{"formula": "ordered Ga0.25Al0.75N", "sg": "Pmn21", "case": "at 300 K", "xc": "r2SCAN", "lattice thermal conductivity along the a axis [W/mK]": 120, "phonon thermal conductivity along b [W/mK]": 110, "lattice part of the thermal conductivity along c [W/mK]": 120}
{"formula": "GaNbO4", "sg": "C2/m", "case": "at 300 K", "xc": "r2SCAN", "lattice thermal conductivity along the a axis [W/mK]": 7.5, "phonon thermal conductivity along b [W/mK]": 11, "lattice part of the thermal conductivity along c [W/mK]": 7.9}
{"formula": "TbPO4", "sg": "I41/amd", "case": "at 300 K", "xc": "r2SCAN", "lattice heat conductivity [W/mK]": 16, "isotopically pure κ_ph [W/mK]": 16, "κ_L at 100 nm grain size [W/mK]": 8.7, "thermal diffusivity due to phonons [mm²/s]": 7.0, "volumetric heat capacity at constant volume [MJ/(m³ K)]": 2.28, "heat-capacity-weighted anharmonic phonon linewidth as a percentage of frequency": 1.0}
{"formula": "K2SrP4O12", "sg": "I-4", "case": "at 300 K", "xc": "r2SCAN", "lattice thermal conductivity along the a axis [W/mK]": 1.0, "phonon thermal conductivity along b [W/mK]": 1.0, "lattice part of the thermal conductivity along c [W/mK]": 0.81}